compound	system	functional	remark	stable defect charge state q from VBM to CBM of Si [e]
Si dangling bond back-bonded to three O atoms near the SiO2/Si(001) interface	3.1 Å deep in a-SiO2, measured from interface 1	r²SCAN	one site in one model; shallow levels aren't counted	0.00
Si4O5N2 on (001)-oriented Si	Si dangling bond (backed by three Si, a centre of the Pb family) with P in place of the Si near the interface, 0.9 Å on the silicon side of interface no. 1	r²SCAN	one site in one model; shallow levels aren't counted	0.00
Si dangling bond (backed by two Si and one O) with added F near the interface of HfO2/nitrided SiO2 on Si(001)	0.4 Å beneath the top (001) surface of Si in contact with SiO2, interface 1	HSE	one site in one model; shallow levels aren't counted; a lower structure may be missing	0.00